Computed values

- P21/c Hf0.5Zr0.5O2 co-doped with 6.25% Sc on the cation sublattice and 3.12% Cl on the anion sublattice, 0 GPa, Hf15Zr15Sc2O62Cl2 quasirandom supercell, single configuration: DFT (LDA) εr^S (static, mean) 19.0, smallest principal static relative permittivity, strain-clamped 15.8, middle principal static relative permittivity at fixed strain 19.8, largest principal static dielectric constant at fixed strain 21.3